1. hexagonal La2O3 (space group P-3m1), Cr_{La}, charge -2, spin 5/2, about C1 symmetry, nucleus: La with 7 O at 2.39 to 2.76 Å, 5.4 Å from the atom with the most spin: DD-PBE0 on HSE06 geometries (remark: hardly checked against measurements for such a metal; this charge is never the stable one; the ground state is unsure; the isotropic part lacks core polarization) isotropic HFCC for lanthanum-139 2.49 MHz, lanthanum-139 axial hyperfine parameter b (with A∥ = a + 2b) 0.27 MHz
2. Cu (space group Fm-3m), substitutional Mg-P pair (both on Cu sites), 108-atom host supercell: RPBE on rescaled r2SCAN geometries (remark: not checked against measurements; only an order of magnitude, with no vibrational entropy) base-10 logarithm of the mass-action constant for pair formation at 100 °C (dilute solution, concentrations per host atom) 2.1, base-10 logarithm of the mass-action constant for pair formation at 400 °C (dilute solution, concentrations per host atom) 1.8